* the gas-phase reaction SiH3Br → SiH2 + HBr: rev-vdW-DF2//ωB97M-V (remark: the same calculation in ωB97M-V missed its lab check on main-group barriers; the saddle lies below the separated products) one-step enthalpy of activation, 298 K 260.5 kJ/mol
* amorphous SiO2 with 4.1 OH per 100 Å² of surface, bis(ethylcyclopentadienyl)ruthenium adsorbed on a full inhibitor layer of benzotriazole (bound by benzotriazole + OH* → C6H4N3* + H2O; 2.1 per nm²), surface cell area 1.45 nm²: transition-state theory on HSE06-D3(BJ)//r2SCAN+rVV10 (remark: not checked against measurements; one patch of a glass that a learned potential made; the slab has a lower form; with estimated vibrations) Arrhenius parameter E_a of molecular desorption at 250 °C 0.99 eV, 150 °C rate constant for desorption as the intact molecule, as log10(k/s⁻¹) 6.4, 250 °C rate constant for desorption as the intact molecule, as log10(k/s⁻¹) 8.7, 350 °C rate constant for desorption as the intact molecule, as log10(k/s⁻¹) 10.2
* Si(100)-(2×1), with one OH and one H on each dimer, and every OH on the same side of the row, (dimethylamino)trimethylsilane adsorbed, 1.18 nm² cell, gas at 10 Pa: transition-state theory on r2SCAN+rVV10 (remark: not checked against measurements) lg θ_eq for molecular adsorption at 250 °C, with no reactions considered -6.6
* substitutional N on the O site near the a-SiO2/a-InGaZnO4 interface, model 2, a-InGaZnO4 side of interface 1, d = 1.5 Å: HISS (remark: one site in one model; a metastable level in HSE06; the same calculation in HSE06 missed its lab check) Fermi level above the amorphous InGaZnO4 VBM at which charge states +2 and +1 have equal formation energy 1.46 eV
* O_i defect in amorphous In-Ga-Zn oxide, cation ratio In:Ga:Zn = 2:3:1, site hosting a peroxide anion at net defect charge 0, cation–O distances 1.89 Å (Ga) and 2.37 Å (In) for one atom, 1.94 Å (Ga) and 2.20 Å (In) for the other, electron chemical potential at the CBM, ½O2 reference state: DD-PBE0 (remark: a learned potential made the glass; not checked against measurements, and a related check on crystals missed; one site in one model) energy of formation for charge state 0 1.02 eV, energy of formation for charge state -2 -1.54 eV
* amorphous Si3N4 with 4.3 NH2 and 4.3 NH per nm², reaction Mo(CO)6 → Mo(CO)5* + CO at a full inhibitor layer of CF3COOH (bound by CF3COOH + NH2* → C2O2F3* + NH3; 3.4 per nm²), less one molecule per cell,, 1.16 nm² cell: ωB97M-V//r2SCAN+rVV10 (remark: not checked against measurements; its edge-sharing tetrahedra may be unusually reactive; one patch of a glass that a learned potential made; the slab has a lower form) apparent barrier (transition state vs. separated reactants) 0.65 eV, transition-state energy relative to the adsorbed state 1.37 eV, ΔE_TS = E_TS(with inhibitor) − E_TS(without inhibitor), best site on each surface 0.08 eV, energy change of reaction from isolated reactants to adsorbed products -0.11 eV, reaction energy including product desorption, relative to the separated reactants 0.03 eV
* clean m-HfO2(-111), N atom (bonded to 2 C and Si, and to Hf of the surface) of intact adsorbed SiMe3(NMe2), at a coverage of 0.76/nm²: PBEsol ΔSCF on r2SCAN+rVV10 geometries (remark: its lab check passed, but had no case like this) N 1s core-electron binding energy (CEBE) from the adsorbate-free substrate's vacuum level on a scale anchored to one measured line 404.50 eV
* pre-reaction complex of the gas-phase oxidative addition NiCl2 + Si2H6 → Ni(SiH3)2Cl2, spin triplet: ωB97X-D3(BJ) distance between the two Si atoms of the breaking bond 2.32 angstrom, MBO of the breaking Si–Si bond 0.89, r(Ni–Si) for the bond made in the reaction 2.69 angstrom, Ni-Si MBO (bond formed on reaction) 0.25
* zincblende gallium monophosphide in F-43m, no. 216, S(P) defect, charge +1, defect conc. 1E20 cm-3, w/o free-carrier scattering: r2SCAN + T-matrix and Boltzmann transport (remark: this method missed its lab check on dopants that give free carriers; the defect's scattering is probably a little low) phonon heat conductivity at a temperature of 200 K 125 W/mK, phonon heat conductivity at a temperature of 400 K 59.4 W/mK, phonon heat conductivity at a temperature of 600 K 37.6 W/mK
* an isolated pair of neutral Ar and Te atoms, lowest electronic state found, relative to the separate atoms: scalar-relativistic Hartree-Fock (remark: not checked against measurements) interaction potential at an internuclear distance of 2 Å 5.148 eV, interaction potential at an internuclear distance of 2.2 Å 3.240 eV, interaction potential at an internuclear distance of 2.4 Å 2.378 eV, interaction potential at an internuclear distance of 2.6 Å 1.374 eV, interaction potential at an internuclear distance of 2.8 Å 0.789 eV, interaction potential at an internuclear distance of 3 Å 0.449 eV
* amorphous Al2O3 with 7.2 OH per 100 Å² of surface, methylsilane adsorbed, surface cell area 1.11 nm²: r2SCAN+rVV10 (remark: includes a surface proton's move; one patch of a glass that a learned potential made; the slab has a lower form) supercell dipole moment change due to adsorption, positive when the positive end points to the vacuum 0.01 e Å, ZPVE contribution to the adsorption energy 0.05 eV, entropy of adsorption in the harmonic approximation at 250 °C and 1 bar -141 J/(mol K)
* Al adatom on Al-terminated L12 Al3Zr(110), most stable termination, unreconstructed: r2SCAN + transition-state theory with r2SCAN vibrations (remark: this method missed its lab check on pure metals' adatoms) decimal logarithm of the defect diffusivity in cm²/s for surface migration across [001] at 300 °C -5.7, log10 of the mass-transfer surface diffusivity δ_s·D_s in cm^3/s across [001] at 100 °C, stoichiometric composition -21.5, log10 of the mass-transfer surface diffusivity δ_s·D_s in cm^3/s across [001] at 300 °C, stoichiometric composition -17.3, log10 of the mass-transfer surface diffusivity δ_s·D_s in cm^3/s across [001] at 400 °C, stoichiometric composition -16.1
* InGaZnO4 in P2/m, Al on Zn's site next to a vacancy of O, with its cations ordered, on the O site with 3 In + 1 Zn neighbours at a mean 2.12 Å, net spin 1 μB at charge +2 and 0 μB at charge +1, in a metastable form at charge +1: HISS (remark: one charge is never the lowest (negative U); the pair isn't bound at some charges; such barriers missed their lab check, and real ones can be far lower) classical barrier for electron capture at charge state +2 (configuration-coordinate diagram) 0.00 eV, Marcus barrier for electron capture in charge state +2 0.00 eV, hole capture barrier E_b (classical, CCD, initial charge state q = +1) 0.99 eV, Marcus activation energy for hole capture by the defect in charge state +1 1.16 eV
* gas-phase reaction cyclo[CH(SiI3)CHCHCHCH] → cyclo[CH(SiI2)CHCHCHCH] + I: CCSD(T)//PBE0-D3(BJ) (remark: not checked against measurements) molar enthalpy of reaction at 298 K 293.6 kJ/mol
* tausonite (strontium titanium oxide), Ge(Ti) defect, Δμ_i = 0 for all elements, relative to the elemental phases: r2SCAN with HSE06 band edges (remark: not checked against measurements) E_form (E_F at midgap) 4.79 eV, thermodynamically stable charge state at E_F = E_VBM + E_g/2 0.00 e
* gas-phase dissociative ionization e⁻ + LaMe → La + CH3⁺ + 2 e⁻: r2SCAN-D4//ωB97X-D3(BJ) (remark: not checked against measurements; an atom's spin-orbit lowering may be too small) thermochemical threshold at 0 K 12.62 eV